First-principles data

CaSO (#44) / HISS / calculated bandgap energy: 3.44 eV
SnTi4N2O (#187), (11-20) surface, 7.6 Å film / r²SCAN / calculated bandgap energy: 0.00 eV
NiSi2, thin film exposing the (311) face, about 15 Å thick, with Sn for the outermost Si / LDA / calculated bandgap energy: 0.00 eV
Al6Ta, thin film exposing the (101) face, about 8 Å thick ({771} on the underlying cubic axes), with In for the outermost Al / HSEsol / calculated bandgap energy: 0.00 eV
SrMg2SnSi (I4mm), (100) surface, 4.6 Å film / r²SCAN+D3(BJ)-ATM+SOC / calculated bandgap energy: 0.00 eV
RuZr2Ge2 (#127) / r²SCAN+D3(BJ) / calculated bandgap energy: 0.00 eV
AgCs3F4 (#71), (1 0 0) surface, 4.0 Å film / HSE06 / calculated bandgap energy: 3.68 eV
HfNbInC (P-3m1), (11-20) surface, 6.4 Å film / HSE06 / calculated bandgap energy: 0.00 eV
Mg3V2O8 (R-3m) / DD-r²SCANH / calculated bandgap energy: 5.88 eV [experiment: Mg3V2O8 (Cmce): optical gap = 3.85 eV (fundamental absorption boundary, optical absorption)]
Ba2Ru3O10 (C2/m) / PBEsol+DMFT / calculated bandgap energy: 0.00 eV
ZrLu2O5 (#63) / HISS+SOC / calculated bandgap energy: 6.51 eV
ScAsSe (#62), (0 0 1) surface, 18.1 Å film / HSE06 / calculated bandgap energy: 0.56 eV
Zn2BeSe2Te (#156) / HSE06 / calculated bandgap energy: 2.32 eV
Al2CuNi2Ti (#38), (0 1 0) surface, 4.2 Å film / HISS / calculated bandgap energy: 0.00 eV
CdPb2Te3 (#71) / vdW-DF-C09 / calculated bandgap energy: 0.00 eV
RhSbS3 (P21/m), sheet, 2 layers / HISS / calculated bandgap energy: 1.23 eV
Ga3RhSc2 (#194), (10-10) surface, 9.1 Å film / HSE06 / calculated bandgap energy: 0.00 eV
CoCuO2 delafossite / HSE06 / calculated bandgap energy: 2.38 eV
full-Heusler AuBa2Sb / r²SCAN / calculated bandgap energy: 0.91 eV
MnTi4Zr (#12) / LDA / calculated bandgap energy: 0.00 eV
Au3Ag3In2 (P3m1), (11-20) surface, 4.4 Å film / HSE06 / calculated bandgap energy: 0.00 eV
CdAl4AsP3S (Pm) / PBEsol / calculated bandgap energy: 1.34 eV
MnCo2Ni12 (C2/m) / vdW-DF2 / calculated bandgap energy: 0.00 eV
NiFeGe (#189) / HSE06 / calculated bandgap energy: 0.00 eV
Pt3Ti2S5Se5 (#8), 2D slab, 1 layer / r²SCAN (remark: doubtful: the cells may differ in a second way, such as a distortion that only some of them made, so their differences needn't come from the stated change) / calculated bandgap energy: 0.85 eV
ZnCu2SiTe2Se2 (#1) / sX-LDA / calculated bandgap energy: 1.18 eV
BiNiTe (#156), (11-20) surface, 4.0 Å film / PBEsol+DMFT / calculated bandgap energy: 0.00 eV
Ga2Zn2Au5, thin film exposing the (001) face, about 10 Å thick (on the ordered crystal's own axes) / r²SCAN / calculated bandgap energy: 0.00 eV
Ni2CuSb, (110) film, about 10 Å thick, with Ag for the outermost Cu / PBEsol / calculated bandgap energy: 0.00 eV
Sr2NH (#166) / PBEsol / calculated bandgap energy: 1.75 eV
BaKSb (#216), (1 1 0) surface, 11.5 Å film / MGGAC / calculated bandgap energy: 1.66 eV
Ni2Se3 (#167), (0001) surface, 7.8 Å film / PBEsol+DMFT / calculated bandgap energy: 0.00 eV